Calculated properties

compound; space group; theory; cell volume per atom [Å³/atom]
Mg2SnTiO6 (magnesium tin titanium oxide); P4/mmm, #123; rigid-ion Morse (force field); 11.9